PBE gives a (100)-oriented slab of GaSn (t ≈ 11 Å, outermost Sn atoms replaced with Si) a N(E) within ~0.2 eV of E<sub>F</sub> of 0.487 states/eV per atom.

LDA predicts that the Bi<sub>2</sub>O<sub>2</sub>Te (100) surface (No. 139) (5.9 Å thick film) has a N(E) within ~0.2 eV of E<sub>F</sub> of 0.198 states/eV per atom.

r2SCAN gives a (010)-oriented slab of TiSi (t ≈ 7 Å, outermost Si atoms replaced with Cu) a N(E) within ~0.2 eV of E<sub>F</sub> of 0.788 states/eV per atom, a spin polarisation of the electronic states near the Fermi level of 8.46 % and a largest on-site spin moment of 0.676 Bohr magnetons.

PBE gives the W<sub>2</sub>Mo (100) surface (No. 12) (19.1 Å thick film) a N(E) within ~0.2 eV of E<sub>F</sub> of 0.748 states/eV per atom.